Task: estimate the PBEsol result for MnFe3 in R-3m.
Answer: E_form 0.06 eV/atom

Task: estimate the MACE-MPA-0 (machine-learned potential) result for ordered Sn0.5Si0.5O2 in Pnc2, No. 30.
Answer: E_form -2.17 eV/atom